- Y2AgF8 (space group C2/m): HSE06 ΔE_f -3.37 eV/atom
- orthorhombic Hf3Rh6Zn2Ga (space group Immm, #71): MACE-MPA-0 (machine-learned potential) ΔE_f -0.88 eV/atom
- monoclinic Pb4S2SeTe (space group C2/m, #12): HSE06 (remark: doubtful: it includes the strain energy of another functional's geometry) ΔE_f -0.53 eV/atom
- XA-type Mn2FeAl: HSE06 (remark: doubtful) ΔE_f 0.04 eV/atom